Calculated properties

Ag5AuF4 (silver gold fluoride) [Cm, #8] was studied in r²SCAN shifted to the HSE06 gap, where its calculated E_onset − E_g equals 0.13 eV, its photon energy at which the direct absorption coefficient reaches 10 μm⁻¹ equals 2.84 eV, its direct absorption coefficient at 589 nm equals 0.00 per μm and its theoretical maximum power conversion efficiency of a 0.5 μm thick solar cell from direct absorption equals 16.5 %.
RbDy2CuSe4 (rubidium dysprosium copper selenide) [Cmcm, #63] was studied in r²SCAN+rVV10 shifted to the HSE06 gap (remark: 4f levels left out), where its calculated E_onset − E_g equals 0.42 eV, its photon energy at which the direct absorption coefficient reaches 10 μm⁻¹ equals 3.41 eV, its direct absorption coefficient at 589 nm equals 1.1 per μm and its theoretical maximum power conversion efficiency of a 0.5 μm thick solar cell from direct absorption equals 12.7 %.